{"compound": "Ac2NiMnO6", "space_group": "C2/m", "method": "r2SCAN+U", "on-site magnetic moment m_Ni [μ_B]": 1.64, "on-site magnetic moment m_Mn [μ_B]": 2.75}
{"compound": "Sb3 Sr1 Zn3", "space_group": "R-3, rhombohedral", "method": "r2SCAN+rVV10", "average volume per atom [A^3/atom]": 27.5}
{"compound": "Al2 Ba1 Ga2 Sr1", "space_group": "P4mm, tetragonal", "method": "DFT-r2SCAN", "average Bader volume per Ba atom [Å^3]": 31.2, "average Bader volume per Sr atom [Å^3]": 23.1, "average Bader volume per Ga atom [Å^3]": 35.1, "average Bader volume per Al atom [Å^3]": 17.2}
{"compound": "As3 O9 Y1", "space_group": "Cc, monoclinic", "method": "DFT-r2SCAN", "elastic stiffness constant C44 [GPa]": 24.6, "elastic stiffness constant C55 [GPa]": 18.3, "elastic stiffness constant C66 [GPa]": 28.5, "elastic stiffness constant C15 [GPa]": -10.8, "elastic stiffness constant C25 [GPa]": -1.3, "elastic stiffness constant C35 [GPa]": -2.9}